Simulation summary

Y,F-codoped t-Hf0.5Zr0.5O2 (P42/nmc) with 3.12% Y on the cation sublattice and 1.56% F on the anion sublattice, σ = 0, single SQS configuration, Zr16Hf15YO63F; HSE06 on r2SCAN+rVV10 geometries (remark: not checked against measurements); computed electronic band gap (counting any defect levels): 5.92 eV